Formula, Space group, Method, Calculated minimum direct band gap [eV]
Sc₂HfO₅ (scandium hafnium oxide), P-1, hybrid DFT (HSE06), 5.75